Computed values

DFT (r2SCAN) gives Ca5P8 (C2/m) (at 300 K) a lattice thermal conductivity of 5.0 W/(m K), an isotopically pure lattice thermal conductivity of 5.1 W/(m K), a lattice thermal conductivity in 100 nm grains of 3.5 W/(m K), a lattice thermal diffusivity of 3.1 mm²/s, an isochoric heat capacity of 1.63 MJ/(m³ K) and a heat capacity weighted anharmonic linewidth percent of frequency of 1.2.
DFT (r2SCAN) predicts that Al4TiO8 (C2/m) (at 300 K) has a lattice thermal conductivity of 19 W/(m K), an isotopically pure lattice thermal conductivity of 19 W/(m K), a lattice thermal conductivity in 100 nm grains of 12 W/(m K), a lattice thermal diffusivity of 7.0 mm²/s, an isochoric heat capacity of 2.68 MJ/(m³ K) and a heat capacity weighted anharmonic linewidth percent of frequency of 1.3.
DFT (r2SCAN) predicts that monoclinic Dy2OS2 (P2_1/c, #14) (calculated at 600 K) has a lattice thermal conductivity of 2.0 W/(m K), an isotopically pure lattice thermal conductivity of 2.0 W/(m K), a lattice thermal conductivity in 100 nm grains of 1.6 W/(m K), a lattice thermal diffusivity of 0.94 mm²/s, an isochoric heat capacity of 2.09 MJ/(m³ K) and a heat capacity weighted anharmonic linewidth percent of frequency of 3.4.
r²SCAN+rVV10 gives CsGdZnTe3 (Cmcm) (at 300 K) a lattice thermal conductivity (a) of 1.7 W/(m K), a lattice thermal conductivity (b) of 0.44 W/(m K) and a lattice thermal conductivity (c) of 1.0 W/(m K).
r²SCAN+rVV10 predicts that SrCaZnSbAs (Cmc21) (at 300 K) has a lattice thermal conductivity (a) of 3.3 W/(m K), a lattice thermal conductivity (b) of 1.8 W/(m K) and a lattice thermal conductivity (c) of 2.1 W/(m K).
r²SCAN+rVV10 predicts that monoclinic nickel platinum selenide (NiPt2Se6) (C2/m, #12) (calculated at 600 K) has a lattice thermal conductivity (a) of 1.1 W/(m K), a lattice thermal conductivity (b) of 21 W/(m K) and a lattice thermal conductivity (c) of 11 W/(m K).
DFT (r2SCAN) predicts that AgAlS2 (Pna21) (at 300 K) has a lattice thermal conductivity of 1.0 W/(m K), an isotopically pure lattice thermal conductivity of 1.0 W/(m K), a lattice thermal conductivity in 100 nm grains of 0.79 W/(m K), a lattice thermal diffusivity of 0.60 mm²/s, an isochoric heat capacity of 1.71 MJ/(m³ K) and a heat capacity weighted anharmonic linewidth percent of frequency of 4.0.
r²SCAN+U predicts that triclinic O5SiVZn (P-1, #2) (calculated at 600 K) has a lattice thermal conductivity (a) of 2.8 W/(m K), a lattice thermal conductivity (b) of 2.5 W/(m K) and a lattice thermal conductivity (c) of 2.6 W/(m K).
DFT (r2SCAN) gives CdAl4O7 (C2/c) (at 300 K) a lattice thermal conductivity (a) of 7.6 W/(m K), a lattice thermal conductivity (b) of 7.4 W/(m K) and a lattice thermal conductivity (c) of 9.8 W/(m K).
DFT (r2SCAN) predicts that monoclinic barium copper oxide (Ba4Cu2O7) (P2_1/c, #14) (calculated at 300 K) has a lattice thermal conductivity (a) of 4.0 W/(m K), a lattice thermal conductivity (b) of 3.7 W/(m K) and a lattice thermal conductivity (c) of 3.8 W/(m K).
DFT (r2SCAN) predicts that β-Li3O4P (Pmn2_1, #31) (calculated at 600 K) has a lattice thermal conductivity of 7.3 W/(m K), an isotopically pure lattice thermal conductivity of 7.3 W/(m K), a lattice thermal conductivity in 100 nm grains of 5.7 W/(m K), a lattice thermal diffusivity of 1.9 mm²/s, an isochoric heat capacity of 3.76 MJ/(m³ K) and a heat capacity weighted anharmonic linewidth percent of frequency of 2.9.
DFT (r2SCAN) gives monoclinic Ca2FN2 (C2/c, #15) (calculated at 300 K) (remark: metallic, and in good metals electrons carry most of the heat; the lattice part leaves out scattering by electrons, so may be too high) a lattice thermal conductivity (a) of 6.3 W/(m K), a lattice thermal conductivity (b) of 7.4 W/(m K) and a lattice thermal conductivity (c) of 9.6 W/(m K).
DFT (r2SCAN) gives 6H-SiC (P63mc) (at 600 K) a lattice thermal conductivity (a) of 160 W/(m K), a lattice thermal conductivity (b) of 160 W/(m K) and a lattice thermal conductivity (c) of 100 W/(m K).
DFT (r2SCAN) gives cubic AsBa2LaO6 (Fm-3m, #225) (calculated at 600 K) a lattice thermal conductivity of 2.2 W/(m K), an isotopically pure lattice thermal conductivity of 2.2 W/(m K), a lattice thermal conductivity in 100 nm grains of 1.9 W/(m K), a lattice thermal diffusivity of 0.82 mm²/s, an isochoric heat capacity of 2.63 MJ/(m³ K) and a heat capacity weighted anharmonic linewidth percent of frequency of 4.9.
r²SCAN+rVV10 gives orthorhombic aluminum chromium sulfide (AlCrS3) (Cmc2_1, #36) (calculated at 300 K) a lattice thermal conductivity (a) of 38 W/(m K), a lattice thermal conductivity (b) of 2.1 W/(m K) and a lattice thermal conductivity (c) of 27 W/(m K).
DFT (r2SCAN) predicts that MgZrN2 (R-3m) (at 300 K) has a lattice thermal conductivity of 16 W/(m K), an isotopically pure lattice thermal conductivity of 16 W/(m K), a lattice thermal conductivity in 100 nm grains of 10 W/(m K), a lattice thermal diffusivity of 5.7 mm²/s, an isochoric heat capacity of 2.76 MJ/(m³ K) and a heat capacity weighted anharmonic linewidth percent of frequency of 2.0.
r²SCAN+U predicts that cubic zinc molybdenum oxide (ZnMo2O4) (Fd-3m, #227) (calculated at 300 K) has a lattice thermal conductivity of 29 W/(m K), an isotopically pure lattice thermal conductivity of 32 W/(m K), a lattice thermal conductivity in 100 nm grains of 14 W/(m K), a lattice thermal diffusivity of 11 mm²/s, an isochoric heat capacity of 2.67 MJ/(m³ K) and a heat capacity weighted anharmonic linewidth percent of frequency of 0.57.
Experimentally, FeS (phase not stated) has a thermal conductivity of 1.05 W/(m K). r²SCAN+rVV10 gives tetragonal FeS (calculated at 300 K) a lattice thermal conductivity of 10 W/(m K), an isotopically pure lattice thermal conductivity of 11 W/(m K), a lattice thermal conductivity in 100 nm grains of 6.7 W/(m K), a lattice thermal diffusivity of 5.2 mm²/s, an isochoric heat capacity of 2.01 MJ/(m³ K) and a heat capacity weighted anharmonic linewidth percent of frequency of 1.1.
DFT (r2SCAN) predicts that trigonal indium gallium oxide (In2Ga4O9) (P-3c1, #165) (calculated at 600 K) has a lattice thermal conductivity (a) of 3.4 W/(m K), a lattice thermal conductivity (b) of 3.4 W/(m K) and a lattice thermal conductivity (c) of 4.3 W/(m K).
r²SCAN+U predicts that monoclinic MnO12P3TiZn (Cc, #9) (calculated at 300 K) has a lattice thermal conductivity (a) of 1.1 W/(m K), a lattice thermal conductivity (b) of 1.3 W/(m K) and a lattice thermal conductivity (c) of 1.0 W/(m K).
DFT (r2SCAN) gives orthorhombic strontium bismuth copper sulfide (SrBi3CuS6) (Pmc2_1, #26) (calculated at 300 K) a lattice thermal conductivity (a) of 1.3 W/(m K), a lattice thermal conductivity (b) of 0.75 W/(m K) and a lattice thermal conductivity (c) of 0.57 W/(m K).
r²SCAN+U gives rhombohedral C2MnO6Zn (R-3, #148) (calculated at 300 K) a lattice thermal conductivity of 5.4 W/(m K), an isotopically pure lattice thermal conductivity of 5.4 W/(m K), a lattice thermal conductivity in 100 nm grains of 4.2 W/(m K), a lattice thermal diffusivity of 2.0 mm²/s, an isochoric heat capacity of 2.65 MJ/(m³ K) and a heat capacity weighted anharmonic linewidth percent of frequency of 2.1.
r²SCAN+rVV10 predicts that CrSiTe3 (R-3) (at 600 K) has a lattice thermal conductivity of 5.2 W/(m K), an isotopically pure lattice thermal conductivity of 5.3 W/(m K), a lattice thermal conductivity in 100 nm grains of 3.4 W/(m K), a lattice thermal diffusivity of 3.6 mm²/s, an isochoric heat capacity of 1.45 MJ/(m³ K) and a heat capacity weighted anharmonic linewidth percent of frequency of 2.8.
DFT (r2SCAN) gives rhombohedral holmium scandium oxide (Ho3ScO6) (R-3, #148) (calculated at 600 K) a lattice thermal conductivity of 5.8 W/(m K), an isotopically pure lattice thermal conductivity of 5.8 W/(m K), a lattice thermal conductivity in 100 nm grains of 3.6 W/(m K), a lattice thermal diffusivity of 2.0 mm²/s, an isochoric heat capacity of 2.81 MJ/(m³ K) and a heat capacity weighted anharmonic linewidth percent of frequency of 3.3.
r²SCAN+U gives trigonal MnO6PdTe (P-31c, #163) (calculated at 300 K) a lattice thermal conductivity (a) of 16 W/(m K), a lattice thermal conductivity (b) of 16 W/(m K) and a lattice thermal conductivity (c) of 5.9 W/(m K).
DFT (r2SCAN) gives tetragonal copper gallium aluminum sulfide (Cu2GaAlS4) (I-42m, #121) (calculated at 600 K) a lattice thermal conductivity (a) of 4.2 W/(m K), a lattice thermal conductivity (b) of 4.2 W/(m K) and a lattice thermal conductivity (c) of 3.4 W/(m K).
r²SCAN+U predicts that sarcopside Fe3(PO4)2 (P21/c) (at 600 K) has a lattice thermal conductivity of 2.5 W/(m K), an isotopically pure lattice thermal conductivity of 2.5 W/(m K), a lattice thermal conductivity in 100 nm grains of 2.1 W/(m K), a lattice thermal diffusivity of 0.79 mm²/s, an isochoric heat capacity of 3.12 MJ/(m³ K) and a heat capacity weighted anharmonic linewidth percent of frequency of 4.9.
DFT (r2SCAN) gives monoclinic OS2Tm2 (P2_1/c, #14) (calculated at 600 K) a lattice thermal conductivity (a) of 1.8 W/(m K), a lattice thermal conductivity (b) of 2.2 W/(m K) and a lattice thermal conductivity (c) of 2.0 W/(m K).
DFT (r2SCAN) gives Zn2SnGeP4 (I-4) (at 300 K) a lattice thermal conductivity of 32 W/(m K), an isotopically pure lattice thermal conductivity of 36 W/(m K), a lattice thermal conductivity in 100 nm grains of 9.0 W/(m K), a lattice thermal diffusivity of 19 mm²/s, an isochoric heat capacity of 1.73 MJ/(m³ K) and a heat capacity weighted anharmonic linewidth percent of frequency of 0.63.
DFT (r2SCAN) gives trigonal yttrium scandium nitride (YSc2N3) (P-3m1, #164) (calculated at 600 K) a lattice thermal conductivity of 7.5 W/(m K), an isotopically pure lattice thermal conductivity of 7.5 W/(m K), a lattice thermal conductivity in 100 nm grains of 5.8 W/(m K), a lattice thermal diffusivity of 2.4 mm²/s, an isochoric heat capacity of 3.12 MJ/(m³ K) and a heat capacity weighted anharmonic linewidth percent of frequency of 3.9.
r²SCAN+U predicts that tetragonal CeClO (P4/nmm, #129) (calculated at 600 K) has a lattice thermal conductivity (a) of 3.3 W/(m K), a lattice thermal conductivity (b) of 3.3 W/(m K) and a lattice thermal conductivity (c) of 1.1 W/(m K).
DFT (r2SCAN) predicts that rhombohedral FeGa intermetallic (R-3m, #166) (calculated at 600 K) (remark: metallic, and in good metals electrons carry most of the heat; the lattice part leaves out scattering by electrons, so may be too high) has a lattice thermal conductivity of 1.5 W/(m K), an isotopically pure lattice thermal conductivity of 1.5 W/(m K), a lattice thermal conductivity in 100 nm grains of 1.3 W/(m K), a lattice thermal diffusivity of 0.47 mm²/s, an isochoric heat capacity of 3.07 MJ/(m³ K) and a heat capacity weighted anharmonic linewidth percent of frequency of 4.5.